Simulation summary

- dissociative electron attachment to gas-phase SnCl3(OAc) yielding rearranged SnCl2(OAc)⁻ and Cl: PBE0-D3(BJ)//ωB97X-D3(BJ) (remark: not checked against measurements) thermochemical threshold at 0 K -0.26 eV
- oxygen vacancy near the interface of nitridation-treated SiO2 on the polar surfaces of 4H-SiC, in a-SiO2 at a distance of 1.5 Å from interface 2, where the 4H-SiC (000-1) C face meets nitrided SiO2, at a position bonded to 2 Si: hybrid DFT (HSE06) (remark: one site in one model; this method missed its lab check) U_eff (q = +1) -0.30 eV